Crystal  Space group  System  Functional  Result
C₅H₇Br₂N₅  No. 62  on the lattice of C5H7Cl2N5  rVV10  calculated smallest direct gap 2.227 eV
K6 O1 Se2  No. 164  -  LAK  onset of strong absorption (10 per μm) 3.072 eV; reflectance at 589 nm 12.43 %; refractive index at 589 nm 2.088; extinction coefficient at 589 nm 0.026; refractive index at 193 nm 1.447; extinction coefficient at 193 nm 1.550